First-principles data

With PBE, we obtain for CaCdLi4Sn2 in R-3m, No. 166 an a-axis length of 4.839 Å, a c-axis length of 24.32 Å, a mass density of 4.218 g/cm3 and an average distance from each atom to its closest neighbor of 2.855 Å.
With PBEsol, we obtain for 1T-RhTe2 in P-3m1 an a-axis length of 3.907 Å, a c-axis length of 5.296 Å, a mass density of 8.492 g/cm3 and an average distance from each atom to its closest neighbor of 2.635 Å. As measured, RhTe2 (P-3m1) has a = 3.92, c = 5.41 Å (CdI2 type, high-temperature form, quenched from 1200 C, X-ray diffraction) and a density of 8.26 g/cm³ (X-ray density).